formula & space group & system & theory & result \\
\hline
CrB-type YGe & - & - & optB88-vdW & atomic volume 23 A^3/atom \\
C6H10N2O4 & Ibam & at 3 GPa & HSE06+D3(BJ) & lowest zone-center optical phonon frequency (negative if imaginary) 81.07 cm⁻¹ \\
TiMoCo & P3m1, #156 & - & optB88-vdW+SOC & DOS within ~0.2 eV of E$_{F}$ 1.325 states/eV per atom; highest spin magnetic moment among all atomic sites 0.681 μB; maximum absolute site-resolved orbital moment m$_{orb}$ 0.049 μB \\
CSe & Pnma, #62 & - & PBE0-1/3 & theoretical direct band gap 5.691 eV \\
CaAsP & Pna2$_{1}$, #33 & - & hybrid DFT (HSE06) & E$_{form}$ -0.7 eV/atom \\
Co2O & Pnnm & - & r²SCAN+SOC & theoretical energy gap 0.0 eV \\
CsGeBiI$_{6}$ & P312, #149 & - & hybrid DFT (HSE06) & lowest zone-center optical phonon frequency (negative if imaginary) 15.68 cm⁻¹ \\
C$_{20}$H$_{28}$Se$_{4}$ & P-1, #2 & - & DD-PBE0 & theoretical energy gap 3.2 eV \\
C5FeSe5 & C2/c & - & DFT (LDA) & atomic volume 22 A^3/atom \\
Sr$_{4}$Sb$_{2}$S & I4/mmm, #139 & - & DFT (r2SCAN) & calculated density 4.006 g/cm³; average distance from each atom to its closest neighbor 2.987 Å; unit-cell parameter a 5.475 Å; unit-cell edge length c 17.31 Å; average nearest-neighbor distance at the 5-coordinate S site 2.804 Å \\
Mo2Al3 & I4/mmm & at 6 GPa & PET-OMAD-S (machine-learned potential) & atomic volume 15 A^3/atom \\
NaHSe & C2/m, #12 & - & optB88-vdW & atomic volume 24 A^3/atom \\
GaAl$_{2}$P$_{3}$ & P3m1, #156 & uniaxial strain ε = -1.6% along [0001] & DFT (r2SCAN) & ⟨ε$_{⊥}$⟩ 0.322 % \\
MgNi$_{2}$O$_{5}$ & Cmcm, #63 & ferromagnetic & hybrid DFT (HSE06) & magnetic moment per atom 0.5 μB/atom \\
AgH2OCl & Pmma & -2% biaxial strain in the (001) plane & hybrid DFT (HSE06) & theoretical energy gap 2.9 eV \\
In$_{5}$Ga$_{3}$As$_{8}$ & C2/m, #12 & - & DFT (LDA) & theoretical energy gap 0.0 eV \\